Ba2ZnPtO6 (Fm-3m) was studied in r²SCAN, where its permittivity at 633 nm (ε1) equals 0.90 and its permittivity at 633 nm (ε2) equals 4.3.
CaAuGa5 (P4/mmm) was studied in r²SCAN, where its permittivity at 633 nm (ε1) equals -15 and its permittivity at 633 nm (ε2) equals 27.
CaY2Au3In3 (Amm2) was studied in r²SCAN, where its permittivity at 633 nm (ε1) equals -2.1 and its permittivity at 633 nm (ε2) equals 23.
PaTcSiH2 (Cmcm) was studied in r²SCAN, where its permittivity at 633 nm (ε1) equals -0.30 and its permittivity at 633 nm (ε2) equals 23.